Calculated properties

Task: estimate the PET-OMat-S+D3(BJ) (machine-learned potential) result for rhombohedral Zn3Tl2Se6 (space group R3, rhombohedral).
Answer: modulus of rigidity (Hill average) 19.27 GPa, modulus of elasticity (Hill average) 49.81 GPa, elastic stiffness c11 73.01 GPa, elastic stiffness c12 33.04 GPa, elastic stiffness c13 17.57 GPa and elastic stiffness c33 78.05 GPa